Within r2SCAN, monoclinic ZrO2 (P21/c) is found to have an energy given off in reacting with ice of 0.00 eV per molecule.